Computed values

Formula	Symmetry	Case	Theory	Remark	Result
uncovered (111) face of In₂O₃ in its bixbyite form	-	C atom (bonded to 3 H and O) of intact adsorbed MeOH, at a coverage of 0.56/nm²	r2SCAN ΔSCF on r2SCAN+rVV10 geometries	not checked against measurements	C 1s binding energy shift relative to C bonded to 3 H and O in gas-phase methanol -0.52 eV; initial-state part of the C 1s shift (relative to C bonded to 3 H and O in gaseous MeOH) 0.86 eV; final-state (screening) part of the C 1s shift (relative to C bonded to 3 H and O in gaseous MeOH) -1.38 eV
AlN(10-10), with one F on each top Al and one H on each top N	-	band of the antisymmetric Al-N stretch of NH bonded to three Al (7 modes per cell), cell covering 0.9 square nanometres	rev-vdW-DF2	-	mean bond distance of the stretching bonds 1.893 Å
non-crystalline In–Ga–Zn oxide with [In]:[Ga]:[Zn] = 3:1:1	-	O atom (neighbours Zn at 1.96 Å (which has 4 O), Zn at 2.05 Å (4 O), In at 2.15 Å (6 O), In at 2.21 Å (6 O)), defect-free quenched configuration #5, spectral broadening 1 eV, measured ZnO peak used as the energy calibration standard	r2SCAN with half a core hole	not checked against measurements; a learned potential made the glass	O K-edge absorption intensity at the top of peak 1 of 3 (as a cross section) 0.96 Mb; peak absorption cross section at the oxygen K edge (2nd peak out of 3) 1.03 Mb; maximum cross-section of the 3rd of 3 peaks in the O K-edge absorption spectrum 1.01 Mb
4H-carborundum	P6₃mc	Fe_C center, 4H stacking, cubic-like k site of C, charge +1, 1 unpaired electron, Fe relaxed away from the site like an interstitial beside a vacancy, free-carrier–phonon scattering omitted, averaged over crystal directions	HSE06 (partly with r2SCAN force constants) + T-matrix and Boltzmann transport	the same calculation in r2SCAN missed its lab check on dopants that give free carriers; the defect's scattering is probably a little low; leaves out scattering by the defect's spin or reorientation; may not be converged in the phonon mesh; from a small supercell, whose images affect the defect strongly	defect concentration giving ΔκL/κL,0 = −10% at 300 K 1.4e+18 cm^-3; defect concentration giving ΔκL/κL,0 = −50% at 300 K 2.9e+19 cm^-3
O vacancy with added 2 H near the interface of SiO2 on Si(001) (model 3)	-	0.4 Å into the a-SiO₂ from interface 1	HISS	one site in one model; not checked against measurements	passivation energy relative to H₂ molecules (negative if exothermic) with the Fermi level at Si midgap -0.61 eV
elementary step WOF₄(ads) + Si(ads) → WOF₃(ads) + SiF(ads) on Si-terminated tetragonal WSi₂(112) at a precoverage of 14.5 Si nm⁻²	-	1.24 nm² of surface per periodic cell	harmonic transition-state theory on optB88-vdW//rev-vdW-DF2	the same calculation in rev-vdW-DF2 missed its lab check on clean surfaces' barriers; an adsorbed state may be short-lived; the surface itself rearranges; the layer rearranges into a higher form than its reference, and a lower one may exist; the search may have missed a lower arrangement of the layer; may be too fast, as any rise to the separated fragments isn't counted	200 °C forward rate constant per site at unit coverages, log10(k/s⁻¹) 1.8; 300 °C forward rate constant per site at unit coverages, log10(k/s⁻¹) 3.7; 400 °C forward rate constant per site at unit coverages, log10(k/s⁻¹) 5.1
F-terminated m-HfO₂(-111) (18.3 F nm⁻²)	-	N atom (bonded to 2 C and Zr, and to Hf of the surface) of intact adsorbed ZrCp(NMe2)3, at a coverage of 0.76/nm²	HSE06 ΔSCF on r2SCAN+rVV10 geometries	not checked against measurements; the surface is metastable, as it has a lower form; partly dissociated, with a bond stretched by over 18%; a bond of the surface opens	N 1s core-level shift (CLS) vs. gas-phase CpZr(NMe2)3 N bonded to 2 C and Zr, mean of 3 alike atoms 2.77 eV
gas-phase reaction HfCl₃F + HF → HfCl₂F₂ + HCl	-	-	transition-state theory with Eckart tunneling on PW6B95-D3(BJ)//ωB97X-D3(BJ)	the same calculation in ωB97M-V missed its lab check on rates	log10 of the bimolecular rate constant in cm³/(molecule·s) at 100 °C (high-pressure limit) -13.2; log10 of the bimolecular rate constant in cm³/(molecule·s) at 200 °C (high-pressure limit) -13.1; log10 of the bimolecular rate constant in cm³/(molecule·s) at 300 °C (high-pressure limit) -13.1; log10 of the bimolecular rate constant in cm³/(molecule·s) at 400 °C (high-pressure limit) -13.0
CH₃CH(CH₃)NC(CH₃)NC(CH₃)CH₃ on the Al/Cu-terminated (101) facet of the θ phase of CuAl₂	-	-	optB88-vdW//rev-vdW-DF2	the same calculation in rev-vdW-DF2 missed its lab check on binding energies	Gibbs adsorption energy within the harmonic approximation at 200 °C and 10 Pa -0.76 eV; Gibbs adsorption energy within the harmonic approximation at 300 °C and 10 Pa -0.42 eV; Gibbs adsorption energy within the harmonic approximation at 400 °C and 10 Pa -0.10 eV
acac/Pt(111)	-	1.29 nm² cell, acac: acetylacetonate	rev-vdW-DF2	at best metastable in rev-vdW-DF2; a forced packing, past saturation	work function at a coverage of 7.0 per nm² 5.21 eV; Δq_Bader per adsorbate (mean, negative for electron gain) at 7.0 nm⁻² -0.24 e
gaseous GeH3(SH)	-	name: (sulfanyl)germane	binary-encounter-Bethe (BEB) theory on G0W0 levels//ωB97X-D3(BJ)	not checked against measurements	total cross section for ionization by electron impact at 70 eV 9.08 Å²; total cross section for ionization by electron impact at 100 eV 8.39 Å²; total cross section for ionization by electron impact at 200 eV 6.16 Å²; total cross section for ionization by electron impact at 500 eV 3.39 Å²; total cross section for ionization by electron impact at 1000 eV 2.00 Å²
gas-phase dissociation LaCp2(SH)⁻ → LaCp(SH) + Cp⁻	-	-	ωB97M-V//ωB97X-D3(BJ)	not checked against measurements	reaction energy for dissociation at 0 K 3.29 eV